* BaMg2As2 (C2/m): DFT (PBEsol) VRH shear modulus G 34.95 GPa, aggregate Young's modulus Y (VRH) 84.72 GPa, Poisson's ratio (Voigt–Reuss–Hill average) 0.212, v_L (polycrystal) 4.760 km/s, shear sound speed (polycrystalline) 2.877 km/s, θ_D^el 317.9 K
* orthorhombic intermetallic HfNb2Mo (Immm, No. 71): PET-MAD-S 1.6 (machine-learned potential) VRH shear modulus G 53.98 GPa, aggregate Young's modulus Y (VRH) 143.2 GPa, Poisson's ratio (Voigt–Reuss–Hill average) 0.327, v_L (polycrystal) 4.505 km/s, shear sound speed (polycrystalline) 2.286 km/s, θ_D^el 288.4 K
* orthorhombic Ge1 O8 Si3 (Pmmm, No. 47): DFT (PBEsol) VRH shear modulus G 186.8 GPa, aggregate Young's modulus Y (VRH) 457.8 GPa, Poisson's ratio (Voigt–Reuss–Hill average) 0.225, v_L (polycrystal) 10.50 km/s, shear sound speed (polycrystalline) 6.253 km/s
* monoclinic Br1 Cl1 P2 Sr4 (P2/m, No. 10): DFT (PBEsol) VRH shear modulus G 20.49 GPa, aggregate Young's modulus Y (VRH) 51.03 GPa, Poisson's ratio (Voigt–Reuss–Hill average) 0.245, v_L (polycrystal) 4.067 km/s, shear sound speed (polycrystalline) 2.363 km/s